clean m-HfO2(001), Al atom (in C4H10Al; bonded to 2 C, and to 2 O of the surface) of reacted AlEt3 (split into C4H10Al (on Hf and O) and C2H5 (on Hf)), coverage 0.95 per nm² by r2SCAN ΔSCF on r2SCAN+rVV10 geometries (remark: its lab check passed, but had no case like this; the surface is metastable, as it has a lower form; its calibration, in a metal, may not carry over; other products may be lower) → EB(Al 2p3/2) (adsorbate-free surface E_vac = 0, calibrated to one experimental line) 78.53 eV
HF attack on a Ga(OH)2(H2O)-NH2 cluster representing GaN with Ga–N bond rupture in aqueous medium, 3 further explicit waters, etchant at 1 mol/L, a path on which the metal first binds the new group by ωB97M-V/SMD//B3LYP-D4 (remark: this method missed its lab check; includes the metal's uptake of water; the metal may hold too few waters) → reactant-complex free energy at 25 °C, referenced to the free reactants 8.4 kJ mol⁻¹